First-principles data

## bare W(110), reaction Hf(MeCp)2Me(OMe) → Hf(MeCp)2(OMe)* + Me* (Hf(MeCp)2Me(OMe) = methoxo(methyl)bis(methylcyclopentadienyl)hafnium) at a full inhibitor layer of aniline (bound by aniline → C6H6N* + ½ H2; 2.7 per nm²), 1.48 nm² cell, gas at 10 Pa
transition-state theory on rev-vdW-DF2//r2SCAN+rVV10 results
remark: not checked against measurements; from a constrained structure, not a true saddle; its electronic state is in doubt; with estimated vibrations
decadic logarithm of the rate coefficient in s⁻¹ for reaction out of the adsorbed state at 250 °C: -19.3

## methylated amorphous SiO2 (a model of SiOCH), with 2.8 Si-CH3 and 1.4 OH per nm², carrying the product of O-H* + CoCp2 → O-Co(C5H5)* + CpH, reaction Co(C5H5)* + H2 → CoH* + CpH, surface cell area 1.45 nm², p = 10 Pa
transition-state theory on optB88-vdW//r2SCAN+rVV10 results
remark: not checked against measurements; a spin crossing wasn't calculated; one patch of a glass that a learned potential made; the precursor's own reaction is doubtful; the slab may have a lower form
Arrhenius parameter E$_a$ for the rate constant from the adsorbed state at 250 °C: 0.67 eV
decadic logarithm of the rate coefficient in s⁻¹ for reaction out of the adsorbed state at 250 °C: 5.6
decadic logarithm of the reverse reaction rate constant, k in s⁻¹, at 250 °C: 11.8
log10 of the forward rate per site in s⁻¹ at 250 °C, ignoring the reverse reaction: 0.1

## TiN(111) capped by 1 ML O in the next-layer N positions, with one in three O bearing H, reaction Ru(cymene)(chd) → Ru(cymene)* + chd (with further changes of bonds; Ru(cymene)(chd) = (1,3-cyclohexadiene)(p-cymene)ruthenium), surface cell area 0.93 nm², p = 10 Pa
transition-state theory on rev-vdW-DF2//r2SCAN+rVV10 results
remark: not checked against measurements; other bonds change too; with estimated vibrations
E$_a$ for desorption of the gaseous product (Arrhenius, 250 °C): 0.50 eV
log10 of the first-order rate constant for desorption of the gaseous product in s⁻¹ at 250 °C: 8.6

## amorphous HfO2 with 6.7 OH per nm², reaction [C4H10O3Si]H* + HfCl4 → [C4H10O3Si]HfCl3* + HCl at a full inhibitor layer of butyltrihydroxysilane (bound by Si(nBu)(OH)3 + OH* → SiC4H11O3* + H2O; 4.2 per nm²), less one molecule per cell,, 1.19 nm² cell, gas at 10 Pa
transition-state theory on rev-vdW-DF2//r2SCAN+rVV10 results
remark: not checked against measurements; an unconfirmed saddle; one patch of a glass that a learned potential made; the reference layer relaxed to a lower form; with estimated vibrations
log10 of the net rate per site in s⁻¹ at 150 °C, ignoring competing reactions: -0.7
log10 of the net rate per site in s⁻¹ at 250 °C, ignoring competing reactions: 1.6
log10 of the net rate per site in s⁻¹ at 350 °C, ignoring competing reactions: 1.6

## clean (111) surface of copper, reaction [C6H5N]H* + Ta(NMe2)5 → [C6H5N]Ta(NMe2)4* + HNMe2 (Ta(NMe2)5 = pentakis(dimethylamido)tantalum) at a full inhibitor layer of aniline (bound by aniline → C6H6N* + ½ H2; 5.4 per nm²), surface cell area 1.48 nm², p = 10 Pa
transition-state theory on rev-vdW-DF2//r2SCAN+rVV10 results
remark: not checked against measurements; a lower path may exist; an inhibitor lifts off the surface, over an unknown barrier; from a constrained structure, not a true saddle; includes a rearrangement of the surface; its electronic state is in doubt; the final products' energy is unknown; with estimated vibrations
log10 of the net rate per site in s⁻¹ at 150 °C, ignoring competing reactions: -93.3
log10 of the net rate per site in s⁻¹ at 250 °C, ignoring competing reactions: -75.8
log10 of the net rate per site in s⁻¹ at 350 °C, ignoring competing reactions: -63.9

## bare Ru(0001), reaction Hf(NMe2)4 → C8H23HfN4* + H* (by C-H scission; Hf(NMe2)4 = tetrakis(dimethylamido)hafnium) at a full inhibitor layer of octylphosphonic acid (bound by OctPO3H2 → PC8H18O3* + ½ H2; 5.7 per nm²), less one molecule per cell,, 1.57 nm² cell, gas at 10 Pa
transition-state theory on optB88-vdW//r2SCAN+rVV10 results
remark: not checked against measurements; from a constrained structure, not a true saddle; the final products' energy is unknown; the reference layer relaxed to a lower form; with estimated vibrations
log10 of the net rate per site in s⁻¹ at 150 °C, ignoring competing reactions: -75.4
log10 of the net rate per site in s⁻¹ at 250 °C, ignoring competing reactions: -62.3
log10 of the net rate per site in s⁻¹ at 350 °C, ignoring competing reactions: -53.3

## clean (110) surface of molybdenum, reaction C9H13O3Si* + H2 → SiPh(OMe)3 + H* at a full inhibitor layer of trimethoxy(phenyl)silane (bound by SiPh(OMe)3 → SiC9H13O3* + ½ H2; 1.3 per nm²), lateral cell area: 1.54 nm²
rev-vdW-DF2//r2SCAN+rVV10 results
remark: r2SCAN+rVV10 missed its lab check on layers' densities and losses; a barrierless path may exist
barrier height measured from the adsorbed state: 0.34 eV
apparent barrier (transition state vs. separated reactants): 0.08 eV
largest barrier from any local minimum along the path: 1.44 eV